Simulation summary

| Formula | Symmetry | Case | Theory | Remark | Result |
|---|---|---|---|---|---|
| 2H-NiBaO3 | - | Mo_Ni defect, Mo doping level: 12.5% | HSE06 hybrid DFT | - | lattice parameter a 5.687 Å; c 4.848 Å; average distance from the impurity site to the 6 nearest atoms 1.906 Å; change in average atomic volume 3.081 % |
| Cd2HgZnSe4 | Amm2 | Sb substituting for Cd, 1 in 8 | optPBE-vdW | doubtful: it includes the strain energy of another functional's geometry | substitution energy 1.89 eV |
| Hf2Si | No. 140 | Cu_Hf defect, Cu doping level: 25% | N12 | - | near-Fermi-level density of states (DOS, window half-width ≈ 0.4 eV) 0.692 states/eV per atom |
| TaMg2N3 | No. 36 | - | r2SCAN+D3(BJ)-ATM | - | average volume per atom 13.1 Å3/atom |